With DFT-r2SCAN, we obtain for LaWN3 (lanthanum tungsten nitride) in C2/c an avg. Bader charge (La) of 2.05 e, an avg. Bader charge (W) of 2.44 e and an avg. Bader charge (N) of -1.50 e. Calculations on BiS2Sc in P1 with r²SCAN+rVV10 yield an avg. Bader charge (Bi) of 0.53 e, an avg. Bader charge (Sc) of 1.88 e and an avg. Bader charge (S) of -1.20 e. Calculations on CaI8Na6 in Fm-3m with r²SCAN+rVV10 yield an avg. Bader charge (Na) of 0.87 e, an avg. Bader charge (Ca) of 1.52 e and an avg. Bader charge (I) of -0.84 e. With r²SCAN+rVV10, we obtain for C14H17F2NO4 in P-1 an avg. Bader charge (C) of 0.47 e, an avg. Bader charge (H) of 0.05 e, an avg. Bader charge (O) of -1.19 e, an avg. Bader charge (N) of -1.30 e and an avg. Bader charge (F) of -0.68 e. With DFT-r2SCAN, we obtain for Ge4IrRh in C2/c an avg. Bader charge (Rh) of -0.74 e, an avg. Bader charge (Ir) of -1.03 e and an avg. Bader charge (Ge) of 0.44 e. With DFT-r2SCAN, we obtain for In4Pd3Ru in P4/mmm an avg. Bader charge (Ru) of -0.64 e, an avg. Bader charge (Pd) of -0.61 e and an avg. Bader charge (In) of 0.61 e. With r²SCAN+rVV10, we obtain for C16H17N3O2 in P-1 an avg. Bader charge (C) of 0.25 e, an avg. Bader charge (H) of 0.15 e, an avg. Bader charge (O) of -1.28 e and an avg. Bader charge (N) of -1.33 e. With DFT-r2SCAN, we obtain for Ir6ScZr5 in C2/m an avg. Bader charge (Sc) of 1.63 e, an avg. Bader charge (Zr) of 1.70 e and an avg. Bader charge (Ir) of -1.69 e.